Simulation summary

Calculations on Zr2S3 (R-3m) with r2SCAN+rVV10 yield a spin polarisation of the current, negative for the minority spin of 0.00 %, a root-mean-square Fermi velocity of 5.06 10⁵ m/s, a lowest plasma frequency of any direction of 0.97 eV, a resistivity times mean free path of 29.5 10⁻¹⁶ Ω m², a resistivity times mean free path, along the best axis of 20.8 10⁻¹⁶ Ω m² and a resistivity times mean free path, along the worst axis of 181.6 10⁻¹⁶ Ω m².
With r2SCAN+rVV10, we obtain for monoclinic TaS3 (C2/m, monoclinic) a spin polarisation of the current, negative for the minority spin of 0.00 %, a root-mean-square Fermi velocity of 5.58 10⁵ m/s, a lowest plasma frequency of any direction of 0.36 eV, a resistivity times mean free path of 66.1 10⁻¹⁶ Ω m², a resistivity times mean free path, along the best axis of 23.3 10⁻¹⁶ Ω m² and a plasma frequency along a of 0.61 eV.
Calculations on rhombohedral ordered Ta0.5Nb0.5C (R-3m, rhombohedral) with r2SCAN yield a spin polarisation of the current, negative for the minority spin of 0.00 %, a lowest plasma frequency of any direction of 6.63 eV, a highest plasma frequency of any direction of 7.34 eV, a resistivity times mean free path of 8.2 10⁻¹⁶ Ω m², a resistivity times mean free path, along the best axis of 7.9 10⁻¹⁶ Ω m² and a resistivity times mean free path, along the worst axis of 9.0 10⁻¹⁶ Ω m².
Calculations on tetragonal NbO2 (I4/mmm, tetragonal) with r2SCAN+rVV10 yield a spin polarisation of the current, negative for the minority spin of 0.00 %, a root-mean-square Fermi velocity of 1.67 10⁵ m/s, a lowest plasma frequency of any direction of 1.21 eV, a resistivity times mean free path of 37.5 10⁻¹⁶ Ω m², a resistivity times mean free path, along the best axis of 21.8 10⁻¹⁶ Ω m² and a resistivity times mean free path, along the worst axis of 58.4 10⁻¹⁶ Ω m².
With r2SCAN, we obtain for monoclinic RbNi2P2 (C2/m, monoclinic) a spin polarisation of the current, negative for the minority spin of 0.00 %, a lowest plasma frequency of any direction of 0.64 eV, a highest plasma frequency of any direction of 4.39 eV, a resistivity times mean free path of 25.7 10⁻¹⁶ Ω m², a resistivity times mean free path, along the best axis of 14.1 10⁻¹⁶ Ω m² and a resistivity times mean free path, along the worst axis of 610.8 10⁻¹⁶ Ω m².
Calculations on cubic AgTe3 (Im-3m, cubic) with r2SCAN+rVV10 yield a spin polarisation of the current, negative for the minority spin of 0.00 %, a root-mean-square Fermi velocity of 9.27 10⁵ m/s, a lowest plasma frequency of any direction of 6.75 eV, a resistivity times mean free path of 11.8 10⁻¹⁶ Ω m², a resistivity times mean free path, along the best axis of 11.8 10⁻¹⁶ Ω m² and a resistivity times mean free path, along the worst axis of 11.8 10⁻¹⁶ Ω m².
Calculations on cubic Ti3Ni20P6 (Fm-3m, cubic) with r2SCAN yield a spin polarisation of the current, negative for the minority spin of 0.00 %, a lowest plasma frequency of any direction of 1.53 eV, a highest plasma frequency of any direction of 1.53 eV, a resistivity times mean free path of 28.5 10⁻¹⁶ Ω m², a resistivity times mean free path, along the best axis of 28.5 10⁻¹⁶ Ω m² and a resistivity times mean free path, along the worst axis of 28.5 10⁻¹⁶ Ω m².
Calculations on rhombohedral Bi3Se4 (R-3m, rhombohedral) with r2SCAN+D4 yield a spin polarisation of the current, negative for the minority spin of 0.00 %, a root-mean-square Fermi velocity of 5.23 10⁵ m/s, a plasma frequency along a of 3.51 eV, a plasma frequency along b of 3.51 eV, a plasma frequency along c of 1.64 eV and a lowest plasma frequency of any direction of 1.64 eV.
With r2SCAN, we obtain for cubic MgInS2 (Fd-3m, cubic) a spin polarisation of the current, negative for the minority spin of 0.00 %, a lowest plasma frequency of any direction of 3.60 eV, a highest plasma frequency of any direction of 3.60 eV, a resistivity times mean free path of 20.8 10⁻¹⁶ Ω m², a resistivity times mean free path, along the best axis of 20.8 10⁻¹⁶ Ω m² and a resistivity times mean free path, along the worst axis of 20.8 10⁻¹⁶ Ω m².
Calculations on rhombohedral Li5Ir4F (R-3m, rhombohedral) with r2SCAN+rVV10 yield a spin polarisation of the current, negative for the minority spin of 0.00 %, a root-mean-square Fermi velocity of 6.78 10⁵ m/s, a lowest plasma frequency of any direction of 0.04 eV, a resistivity times mean free path of 9.1 10⁻¹⁶ Ω m², a resistivity times mean free path, along the best axis of 6.0 10⁻¹⁶ Ω m² and a highest plasma frequency of any direction of 8.32 eV.
Calculations on Pt2CuSn2 (P-3m1) with r2SCAN+rVV10 yield a spin polarisation of the current, negative for the minority spin of 0.00 %, a root-mean-square Fermi velocity of 8.73 10⁵ m/s, a lowest plasma frequency of any direction of 4.29 eV, a resistivity times mean free path of 17.2 10⁻¹⁶ Ω m², a resistivity times mean free path, along the best axis of 15.0 10⁻¹⁶ Ω m² and a resistivity times mean free path, along the worst axis of 24.3 10⁻¹⁶ Ω m².
With r2SCAN+rVV10, we obtain for monoclinic NbTe2 (C2/m, monoclinic) a spin polarisation of the current, negative for the minority spin of 0.00 %, a root-mean-square Fermi velocity of 3.52 10⁵ m/s, a lowest plasma frequency of any direction of 1.19 eV, a resistivity times mean free path of 42.9 10⁻¹⁶ Ω m², a resistivity times mean free path, along the best axis of 21.8 10⁻¹⁶ Ω m² and a resistivity times mean free path, along the worst axis of 104.8 10⁻¹⁶ Ω m².
With r2SCAN, we obtain for Pb2SnAs2 (R-3m) a spin polarisation of the current, negative for the minority spin of 0.00 %, a lowest plasma frequency of any direction of 3.56 eV, a highest plasma frequency of any direction of 4.66 eV, a resistivity times mean free path of 28.4 10⁻¹⁶ Ω m², a resistivity times mean free path, along the best axis of 22.2 10⁻¹⁶ Ω m² and a resistivity times mean free path, along the worst axis of 32.9 10⁻¹⁶ Ω m².
With r2SCAN, we obtain for FeB-type ZrGe a spin polarisation of the current, negative for the minority spin of 0.00 %, a lowest plasma frequency of any direction of 2.31 eV, a highest plasma frequency of any direction of 2.46 eV, a resistivity times mean free path of 45.1 10⁻¹⁶ Ω m², a resistivity times mean free path, along the best axis of 43.8 10⁻¹⁶ Ω m² and a resistivity times mean free path, along the worst axis of 47.1 10⁻¹⁶ Ω m².
Calculations on orthorhombic Rh2Sb (Pnma, orthorhombic) with r2SCAN yield a spin polarisation of the current, negative for the minority spin of 0.00 %, a lowest plasma frequency of any direction of 2.13 eV, a highest plasma frequency of any direction of 2.74 eV, a resistivity times mean free path of 21.7 10⁻¹⁶ Ω m², a resistivity times mean free path, along the best axis of 18.1 10⁻¹⁶ Ω m² and a resistivity times mean free path, along the worst axis of 27.9 10⁻¹⁶ Ω m².
Calculations on orthorhombic AlGe (Pmma, orthorhombic) with r2SCAN yield a spin polarisation of the current, negative for the minority spin of 0.00 %, a lowest plasma frequency of any direction of 1.78 eV, a highest plasma frequency of any direction of 6.49 eV, a resistivity times mean free path of 17.5 10⁻¹⁶ Ω m², a resistivity times mean free path, along the best axis of 11.7 10⁻¹⁶ Ω m² and a resistivity times mean free path, along the worst axis of 105.6 10⁻¹⁶ Ω m².